First-principles data

- AlPOTe2Se (space group P1, #1): MACE-MPA-0 (machine-learned potential) Hill-averaged shear modulus G_H 11.94 GPa, isotropic Young's modulus in the Voigt–Reuss–Hill (VRH) scheme 30.06 GPa, max. Γ phonon freq. (computed cell) 884.0 cm^-1, E_mix (ref. AlPOSe3 and AlPOTe3, both P1) 3.943 meV/atom, polycrystalline Poisson's ratio ν (Hill average) 0.259, longitudinal wave velocity of the polycrystalline aggregate 3.013 km s⁻¹
- Na2LaScSeS3 (space group Pm, #6), on the lattice of Na2YScSeS3: GGA-PBEsol theoretical energy band gap 1.5 eV
- FeSi2 (space group Fm-3m), +3.6% biaxial strain in the (001) plane: r²SCAN density of states within about 0.2 eV of the Fermi energy 0.816 states/eV per atom, Fermi-surface average of v_F 4.303 10⁵ m/s, strain energy per atom 15.31 meV/atom, average in-plane stress (σ_xx + σ_yy)/2 (tensile > 0) 6.369 GPa
- ScNb2Mg (space group P4/mmm, #123): GGA-PBEsol E_form 0.2 eV per atom
- V2NiSi2 (space group Immm, #71): SevenNet-0 (machine-learned potential) (remark: without LO-TO splitting) highest phonon wavenumber at q = 0 (without LO–TO splitting) 482 cm^-1
- Cd2HfSnO6 (space group R3, #146): HSE E_form -2.0 eV per atom
- PbSi3C3Sn (space group Pm, #6): r²SCAN lattice constant a 6.172 Å, unit-cell parameter b 3.222 Å, lattice constant c 6.440 Å, ρ_calc 5.785 g/cm^3, mean nearest-neighbor separation 1.989 Å, conventional unit cell angle β 90.62 °
- HfSnSe2Te2 (space group P-3m1, #164), -1.2% uniaxial strain along [0001]: rVV10 (remark: without LO-TO splitting) highest phonon wavenumber at q = 0 (without LO–TO splitting) 222 cm^-1
- GeBiSe3 (space group P-31m, #162): r²SCAN+D3(BJ) electron effective mass 0.15 mₑ
- YCdGa (space group P63mc, #186), at 4 GPa: PET-OMat-S (machine-learned potential) (remark: without LO-TO splitting) highest phonon wavenumber at q = 0 (without LO–TO splitting) 204 cm^-1
- CrAlH6 (space group R-3): BEEF-vdW largest atomic spin magnetic moment 2.964 μB
- LiBa4CuC2O10 (space group I-42m, #121): GGA-PBEsol (remark: without LO-TO splitting) highest phonon wavenumber at q = 0 (without LO–TO splitting) 1443 cm^-1
- Ba4GeP (space group P4/mmm, #123), +5.4% shear strain between [110] and [001]: HSE (remark: without LO-TO splitting) highest phonon wavenumber at q = 0 (without LO–TO splitting) 187 cm^-1
- Co4AlIn2Ge (space group Pmmm), +4.5% biaxial strain in the (001) plane: GGA-PBEsol density of states within about 0.2 eV of the Fermi energy 0.598 states/eV per atom, spin polarization around the Fermi energy 23.04 %, largest atomic spin magnetic moment 0.639 μB, strain energy per atom 41.81 meV/atom, average in-plane stress (σ_xx + σ_yy)/2 (tensile > 0) 10.20 GPa
- TaNb2Se6H3 (space group Cm, #8): rev-vdW-DF2 (remark: doubtful) electron effective mass 0.64 mₑ
- B2 VRu (space group Pm-3m, #221): revTPSS density of states within about 0.2 eV of the Fermi energy 1.571 states/eV per atom, Fermi-surface average of v_F 3.090 10⁵ m/s